Computed values

formula, space group, theory, result
orthorhombic Ca₃Mg₄Ag₄, Immm, r2SCAN, reflectance (450 nm) 74 %; reflectance (550 nm) 76 %; reflectance (633 nm) 82 %; reflectance (650 nm) 83 %
trigonal PdPt₂Ga₆, P3̄m1, r2SCAN, bulk modulus 126 GPa
orthorhombic TaV₃C, Pnma, r2SCAN, unscreened plasma energy of free electrons 3.65 eV; least unscreened plasma energy over polarisations 2.87 eV; lowest plasmon 22.13 eV; sunlight absorbed by an opaque piece 41 %; daylight through a 10 nm film 19 %; width of hyperbolic range 0.00 eV
monoclinic thallium(I) hexachloroosmate(IV), C2/m, r2SCAN+rVV10, energy above hull 27 meV/atom; cohesive energy 3.33 eV/atom; density 5.92 g/cm³; formation energy with spin-orbit coupling -0.944 eV/atom
C2H8NO2P, P21/c, r2SCAN+rVV10, volume 8.2 Å³ per atom
triclinic CuPdO₃, P1̄, r2SCAN, hole mass (at 11° from the normal to the ac plane) 1.3 m_e; hole mass (at 22° from a) 4.0 m_e; hole mass (at 19° from c) 5.7 m_e
Mn2Co2NiRhGa2, P-4m2, r2SCAN, interband ε2 (3 eV) 16; interband ε2 (5 eV) 7.9
tetragonal La₄AgAl₃, P4/mmm, r2SCAN, absorption of a small sphere in water (400 to 700 nm) 16 μm²/μm³; absorption of a small sphere in water (700 to 1350 nm) 3.7 μm²/μm³